Calculated properties

compound  space group  case  functional  V/N [A^3/atom]
ordered In0.2Al0.8As0.8Sb0.2  I-4m2  (001)-plane biaxial strain: +0.8%  HSE06  25.3
Fe4Pt6CoNi  P4/mmm  -  SevenNet-l3i5 (machine-learned potential)  13.7
LiHg2TlTe4  C2  -  PET-OMAD-S (machine-learned potential)  33.9
Si3Ge5  R3m  +3% biaxial strain in the (0001) plane  HSE06  22.8